Calculations on O bound to a monovacancy in Au (space group Fm-3m) (exposed to O2 gas at 1 bar, equilibrium vacancy population, compound formation suppressed) with r²SCAN (remark: not checked against measurements) yield a log₁₀ solubility of O (O/host atomic ratio) at 100 °C of -20.0, a log₁₀ solubility of O (O/host atomic ratio) at 400 °C of -12.6 and a log₁₀ solubility of O (O/host atomic ratio) at 800 °C of -9.0.
Calculations on oxygen in an interstitial position (O_i) in W (space group Pm-3n) (O2 partial pressure of 1 bar, provided no compound precipitates) with r²SCAN (remark: this method missed its lab check on heats of solution; beyond the dilute limit, so only a formal value) yield a log₁₀ solubility of O (O/host atomic ratio) at 100 °C of -0.6.
Calculations on interstitial O in Pd (space group Fm-3m) (under 1 bar each of H2O and H2, if no compound forms) with RPBE on rescaled r²SCAN geometries (remark: the same calculation in r2SCAN missed its lab check on heats of solution; run without spin, though r2SCAN would give the crystal moments) yield a log₁₀ solubility of O (O/host atomic ratio) at 100 °C of -44.4, a log₁₀ solubility of O (O/host atomic ratio) at 400 °C of -25.5 and a log₁₀ solubility of O (O/host atomic ratio) at 800 °C of -16.6.
Calculations on oxygen in an interstitial position (O_i) in Ti5Si3 (space group P63/mcm) (O2 partial pressure of 1 bar, provided no compound precipitates) with PBEsol on rescaled r²SCAN geometries (remark: not checked against measurements; beyond the dilute limit, so only a formal value) yield a log₁₀ solubility of O (O/host atomic ratio) at 100 °C of 71.5, a log₁₀ solubility of O (O/host atomic ratio) at 400 °C of 37.2 and a log₁₀ solubility of O (O/host atomic ratio) at 800 °C of 21.4.
With RPBE, we obtain for oxygen in an interstitial position (O_i) in Ni (space group Fm-3m) (ferromagnetic, p(O2) = 1 bar, assuming no compound formation) (remark: this method missed its lab check on heats of solution) a log₁₀ solubility of O (O/host atomic ratio) at 100 °C of -16.5, a log₁₀ solubility of O (O/host atomic ratio) at 400 °C of -11.2 and a log₁₀ solubility of O (O/host atomic ratio) at 800 °C of -8.7.
With RPBE on rescaled r²SCAN geometries, we obtain for oxygen in an interstitial position (O_i) in CoSi (space group P213) (H2O and H2 partial pressures of 1 bar each, compound formation neglected) (remark: not checked against measurements) a log₁₀ solubility of O (O/host atomic ratio) at 100 °C of -52.4, a log₁₀ solubility of O (O/host atomic ratio) at 400 °C of -30.1 and a log₁₀ solubility of O (O/host atomic ratio) at 800 °C of -19.6.
With RPBE on rescaled r²SCAN geometries, we obtain for oxygen in an interstitial position (O_i) in ScAl3 (space group Pm-3m) (O2 partial pressure of 1 bar, provided no compound precipitates) (remark: not checked against measurements; beyond the dilute limit, so only a formal value) a log₁₀ solubility of O (O/host atomic ratio) at 100 °C of 28.9, a log₁₀ solubility of O (O/host atomic ratio) at 400 °C of 14.0 and a log₁₀ solubility of O (O/host atomic ratio) at 800 °C of 7.2.
With r²SCAN, we obtain for oxygen in an interstitial position (O_i) in AlTi2C (space group P63/mmc) (O2 partial pressure of 1 bar, provided no compound precipitates) (remark: not checked against measurements; beyond the dilute limit, so only a formal value) a log₁₀ solubility of O (O/host atomic ratio) at 100 °C of 49.2, a log₁₀ solubility of O (O/host atomic ratio) at 400 °C of 25.0 and a log₁₀ solubility of O (O/host atomic ratio) at 800 °C of 13.8.
With r²SCAN+rVV10 on rescaled r²SCAN geometries, we obtain for interstitial O in HfN (space group Fm-3m) (under 1 bar each of H2O and H2, if no compound forms) (remark: not checked against measurements) a log₁₀ solubility of O (O/host atomic ratio) at 100 °C of -22.3, a log₁₀ solubility of O (O/host atomic ratio) at 400 °C of -13.5 and a log₁₀ solubility of O (O/host atomic ratio) at 800 °C of -9.3.
With r²SCAN+rVV10 on rescaled r²SCAN geometries, we obtain for interstitial O in IrAl (space group Pm-3m) (under 1 bar of O2, if no compound forms) (remark: not checked against measurements; the real crystal is probably full of vacancies, unlike this ideal one) a log₁₀ solubility of O (O/host atomic ratio) at 100 °C of -18.0, a log₁₀ solubility of O (O/host atomic ratio) at 400 °C of -11.8 and a log₁₀ solubility of O (O/host atomic ratio) at 800 °C of -8.9.
Calculations on interstitial O in Os (space group P63/mmc) (under 1 bar each of H2O and H2, if no compound forms) with r²SCAN+rVV10 on rescaled r²SCAN geometries (remark: the same calculation in r2SCAN missed its lab check on heats of solution) yield a log₁₀ solubility of O (O/host atomic ratio) at 100 °C of -67.4, a log₁₀ solubility of O (O/host atomic ratio) at 400 °C of -38.4 and a log₁₀ solubility of O (O/host atomic ratio) at 800 °C of -24.8.
Calculations on interstitial O in AuAl2 (space group Fm-3m) (under 1 bar of O2, if no compound forms) with RPBE on rescaled r²SCAN geometries (remark: not checked against measurements; beyond the dilute limit, so only a formal value) yield a log₁₀ solubility of O (O/host atomic ratio) at 100 °C of 14.9, a log₁₀ solubility of O (O/host atomic ratio) at 400 °C of 6.7 and a log₁₀ solubility of O (O/host atomic ratio) at 800 °C of 2.9.
With r²SCAN+rVV10 on rescaled r²SCAN geometries, we obtain for oxygen in an interstitial position (O_i) in Pd2Si (space group P-62m) (H2O and H2 partial pressures of 1 bar each, compound formation neglected) (remark: not checked against measurements) a log₁₀ solubility of O (O/host atomic ratio) at 100 °C of -24.9, a log₁₀ solubility of O (O/host atomic ratio) at 400 °C of -14.4 and a log₁₀ solubility of O (O/host atomic ratio) at 800 °C of -9.4.
With PBEsol on rescaled r²SCAN geometries, we obtain for oxygen in an interstitial position (O_i) in Ta (space group Im-3m) (O2 partial pressure of 1 bar, provided no compound precipitates) (remark: the same calculation in r2SCAN missed its lab check on heats of solution; beyond the dilute limit, so only a formal value) a log₁₀ solubility of O (O/host atomic ratio) at 100 °C of 47.0, a log₁₀ solubility of O (O/host atomic ratio) at 400 °C of 24.2 and a log₁₀ solubility of O (O/host atomic ratio) at 800 °C of 13.7.
With r²SCAN+rVV10 on rescaled r²SCAN geometries, we obtain for oxygen in an interstitial position (O_i) in Ni2Si (space group Pnma) (H2O and H2 partial pressures of 1 bar each, compound formation neglected) (remark: not checked against measurements) a log₁₀ solubility of O (O/host atomic ratio) at 100 °C of -33.1, a log₁₀ solubility of O (O/host atomic ratio) at 400 °C of -19.3 and a log₁₀ solubility of O (O/host atomic ratio) at 800 °C of -12.8.
With r²SCAN, we obtain for oxygen in an interstitial position (O_i) in Rh (space group Fm-3m) (O2 partial pressure of 1 bar, provided no compound precipitates) (remark: this method missed its lab check on heats of solution) a log₁₀ solubility of O (O/host atomic ratio) at 100 °C of -19.2, a log₁₀ solubility of O (O/host atomic ratio) at 400 °C of -12.7 and a log₁₀ solubility of O (O/host atomic ratio) at 800 °C of -9.7.